With PET-OMAD-S (machine-learned potential), we obtain for ZrSi2N4 (#6) (-1% strain applied along the [100] axis) a volume of 12.0 Å³/atom.
With GFN1-xTB (tight binding), we obtain for cubic dititanium carbide (under biaxial strain of -1.6% in the (110) plane) an energy relative to the unstrained cell of 5.893 meV/atom and a mean in-plane stress, positive in tension of -5.189 GPa.
With PET-OMat-S (machine-learned potential), we obtain for CsCl-type MnAu a volume of 16.6 Å³/atom.
Calculations on BaPbHf2O6 (P4/mmm) (-1.6% biaxial strain in the (001) plane) with r2SCAN yield a mean electron mass of 0.65 m_e.